Computed values

According to PBEsol, a neutral selenium antisite on the mercury site (next to 4 Te) in Hg2ZnSeTe2 (P3m1) (24-atom supercell, referenced to the pure elements) has an E_form of 1.82 eV. At the r²SCAN level, a neutral strontium vacancy in SrPd2Ga (P6_3/mmc) (32-atom supercell, referenced to the pure elements) (remark: doubtful) shows an E_form of 3.29 eV. At the WC level, the (100) face of ZrTiSi (P4/nmm) (7.5-Å-thick slab) shows a near-Fermi-level density of states (DOS, window half-width ≈ 0.2 eV) of 1.189 states/eV per atom. According to BEEF-vdW, a neutral niobium vacancy in TiTaNb2Co8 (P-4m2) (calculated in a cell of 24 atoms) has a near-Fermi-level density of states (DOS, window half-width ≈ 0.4 eV) of 1.527 states/eV per atom, a spin polarisation in the vicinity of the Fermi level of -23.87 %, a net spin magnetisation per cell of 10.49 μ_B and a largest on-site spin moment of 0.858 μ_B. At the HSE06 level, Cl substituting for S in MgCu2SiSSe3 (Cm) (1 in 4) shows a calculated largest eigenvalue gap in the neighborhood of the Fermi level of 1.175 eV, a calculated E_LUMO − E_HOMO of 1.175 eV, a net spin magnetisation per cell of 1 μ_B and a largest on-site spin moment of 0.249 μ_B. According to v2-sregTM, the (010) face of Mg8Ag2In (Imm2) (21.3-Å-thick slab) has a calculated electronic band gap of 0.00 eV. At the PBEsol level, the (100) face of LaAuInGa2 (Imm2) (6.5-Å-thick slab) shows a near-Fermi-level density of states (DOS, window half-width ≈ 0.2 eV) of 0.626 states/eV per atom. At the PBEsol+DMFT level, L21 TaCo2Al shows a highest long-lived on-site d-electron moment in the paramagnetic (PM) phase of 0.495 μ_B, a highest instantaneous on-site magnetic moment of the d electrons of 1.457 μ_B and an effective mass enhancement of 1.901. According to PBEsol, Y8C4Bi (C2/m) has a volume of 21.4 A^3/atom. According to r2SCAN+rVV10, Al2MnWO8 (Cmmm) has a volume of 9.5 A^3/atom. At the RS-DDH level, a substitutional ruthenium impurity at the molybdenum site in scheelite-type BaMoO4 (1 out of 8) shows a calculated E_LUMO − E_HOMO of 3.753 eV, a net spin magnetisation per cell of 2 μ_B and a largest on-site spin moment of 0.973 μ_B. At the r²SCAN level, a substitutional tin impurity at the phosphorus site in ordered InP0.5Sb0.5 (P3m1) (1 out of 9) shows a near-Fermi-level density of states (DOS, window half-width ≈ 0.4 eV) of 0.162 states/eV per atom. At the HSE06 level, the (11-20) surface of SrCaNCl (R3m) (7.5 Å film) shows an electron affinity χ of 1.34 eV. According to HSE12s, the (11-20) face of Cs2PdTeO6 (P-3m1) (6.4-Å-thick slab) has a calculated electronic band gap of 4.18 eV. At the vdW-DF2 level, a neutral Ti vacancy (site 4 of 4) in Ti4CuAl5 (P3m1) (40-atom cell) shows a near-Fermi-level density of states (DOS, window half-width ≈ 0.4 eV) of 0.797 states/eV per atom. At the r²SCAN level, a neutral Ti vacancy (next to 8 Ti and 4 Zn) in Ti6CuZn (P4/mmm) (32-atom cell, from the pure elements) shows an E_form of 2.21 eV.